Relaxed structures from a DFT study of these cases:
- cleavage on the (111) plane of NaCl (Fm-3m)
- the (111) surface of NaCl (Fm-3m)

They can include metastable forms, forms that only their symmetry keeps from distorting, and reference structures, such as a clean host or a free molecule. Many lattices were held, and may come from another functional. Learned potentials proposed many of the starting structures, and made any amorphous part.

A slab (20 Cl and 20 Na atoms), relaxed in r2SCAN with the first 8 atoms held:
40
Lattice="7.9157 0 0 3.9578 6.8552 0 0 0 30.3" pbc="T T F"
Na 1.98 3.427 14.329
Na 5.937 3.427 14.329
Na 3.958 6.854 14.329
Na 7.916 6.854 14.329
Cl 3.958 2.284 15.945
Cl 7.916 2.284 15.945
Cl 5.937 5.712 15.945
Cl 9.895 5.712 15.945
Cl 9.893 5.71 6.356
Na 5.93 0.911 8.001
Na 3.755 4.678 8.001
Na 8.114 4.683 8.002
Cl 5.935 3.425 9.086
Cl 9.893 3.436 9.56
Cl 7.923 6.848 9.56
Cl 11.861 6.846 9.559
Na 3.921 2.262 11.079
Na 7.953 2.261 11.08
Na 9.895 5.711 11.142
Na 5.936 5.755 11.08
Cl 1.98 1.142 12.748
Cl 5.936 1.17 12.702
Cl 3.983 4.553 12.702
Cl 7.891 4.554 12.699
Na 2.006 1.157 17.561
Na 5.91 1.159 17.562
Na 3.96 4.537 17.562
Na 7.915 4.568 17.574
Cl 3.958 6.854 19.042
Cl 5.962 3.441 19.224
Cl 9.87 3.441 19.222
Cl 7.917 6.825 19.222
Na 7.915 2.139 20.727
Na 5.811 5.783 20.727
Na 10.019 5.783 20.726
Na 3.961 2.285 20.988
Cl 1.933 1.115 22.336
Cl 5.983 1.114 22.337
Cl 3.958 4.623 22.337
Na 3.957 6.854 23.634
